C40 TiSi2(0001) slab (space group #180) | DFT-r2SCAN | γ_surf: 1.88 J m⁻²